First-principles data

We ran HSE06 on GaAl3N2P2 (P3m1) (remark: doubtful: it includes the strain energy of another functional's geometry) and found that its E_form is -0.59 eV/atom. We ran GGA-PBEsol on TaCoAg (Cmcm) (-0.8% uniaxial strain along [010]) and found that its density of states N(E) averaged over approximately E_F ± 0.2 eV is 0.658 states/eV per atom, its energy difference ΔE with respect to the unstrained lattice is 0.592 meV atom⁻¹ and its uniaxial stress (+ tensile, − compressive) is -1.408 GPa.